First-principles data

| Compound | Space group | Method | Result |
|---|---|---|---|
| BaSrCuGe2Si | Fmmm | r2SCAN | ⟨q_Bader⟩(Ba) 1.23 e; ⟨q_Bader⟩(Sr) 1.38 e; ⟨q_Bader⟩(Cu) -0.33 e; ⟨q_Bader⟩(Ge) -0.82 e; ⟨q_Bader⟩(Si) -0.64 e |
| LaIn2 | No. 74 | r2SCAN | ⟨q_Bader⟩(La) 1.28 e; ⟨q_Bader⟩(In) -0.64 e |
| Pb2TiO4 | No. 62 | r2SCAN | ⟨q_Bader⟩(Pb) 1.41 e; ⟨q_Bader⟩(Ti) 2.16 e; ⟨q_Bader⟩(O) -1.25 e |
| Al2GeTe4 | I-4 | r2SCAN+rVV10 | ⟨q_Bader⟩(Al) 1.98 e; ⟨q_Bader⟩(Ge) 0.48 e; ⟨q_Bader⟩(Te) -1.11 e |
| TaNb12Rh3 | No. 47 | r2SCAN | ⟨q_Bader⟩(Ta) -0.53 e; ⟨q_Bader⟩(Nb) 0.49 e; ⟨q_Bader⟩(Rh) -1.79 e |
| LaPtAg | No. 62 | r2SCAN | ⟨q_Bader⟩(La) 1.56 e; ⟨q_Bader⟩(Pt) -1.29 e; ⟨q_Bader⟩(Ag) -0.27 e |
| Ti2Rh2SbAs | No. 6 | r2SCAN | ⟨q_Bader⟩(Ti) 1.49 e; ⟨q_Bader⟩(Rh) -1.14 e; ⟨q_Bader⟩(Sb) -0.16 e; ⟨q_Bader⟩(As) -0.53 e |
| CaHf4N6 | Cmcm | r2SCAN | ⟨q_Bader⟩(Ca) 1.50 e; ⟨q_Bader⟩(Hf) 2.36 e; ⟨q_Bader⟩(N) -1.82 e |
| Ti6TaMo2 | C2/m | r2SCAN | ⟨q_Bader⟩(Ti) 0.62 e; ⟨q_Bader⟩(Ta) -0.29 e; ⟨q_Bader⟩(Mo) -1.72 e |
| YbGa2 | P6/mmm | r2SCAN | ⟨q_Bader⟩(Yb) 1.35 e; ⟨q_Bader⟩(Ga) -0.68 e |
| Ti4V2Zn3C3 | No. 15 | r2SCAN | ⟨q_Bader⟩(Ti) 1.50 e; ⟨q_Bader⟩(V) 1.19 e; ⟨q_Bader⟩(Zn) -0.80 e; ⟨q_Bader⟩(C) -1.98 e |
| Ca3Mg5 | No. 65 | r2SCAN | ⟨q_Bader⟩(Ca) 1.19 e; ⟨q_Bader⟩(Mg) -0.71 e |